Computed values

## GaZnAgTe3 (100) (Cm)
DFT-r2SCAN results
remark: may be polar
surface energy: 0.36 J m-2

## RhYO3 (021) (Pnma)
DFT-r2SCAN results
surface energy: 1.97 J m-2

## ordered Cd0.5Zn0.5GeAs2 (102) (I-4)
r²SCAN+rVV10 results
surface energy: 0.79 J m-2

## Ba24CrSn7O40 (I-4), (101) surface
DFT-r2SCAN results
surface energy: 0.76 J m-2